Computed values

formula; system; method; remark; density of states at the Fermi level in cation plane 13 [per eV per cation]; density of states at the Fermi level in cation plane 14 [per eV per cation]; density of states at the Fermi level in cation plane 15 [per eV per cation]; density of states at the Fermi level in cation plane 16 [per eV per cation]; density of states at the Fermi level in cation plane 17 [per eV per cation]
short-circuited VN(001)/PbZr0.5Ti0.5O3(001)/VN(001) heterostructure with PbZr0.5Ti0.5O3 in the tetragonal P4mm phase; 17 cation planes thick, ending in PbO, ordered alloy, rock-salt VN strained to fit the film, abrupt single-domain model, planes counted from the interface that the polarization points away from; r²SCAN+rVV10; not checked against measurements; 8.4e-05; 0.00056; 0.0029; 0.0061; 0.069
a shorted capacitor of tetragonal (P4mm) PbTiO3 (001) on SrO-ended SrRuO3(001) and under Ir(001); 17 cation planes thick, ending in TiO2, cubic perovskite SrRuO3 and fcc Ir strained to fit the film, abrupt single-domain model, polarized away from the top interface, reached by spontaneous reversal from the opposite polarity, planes counted from the interface that the polarization points away from; r²SCAN+rVV10; not checked against measurements; 0.19; 0.0037; 0.43; 0.0054; 0.38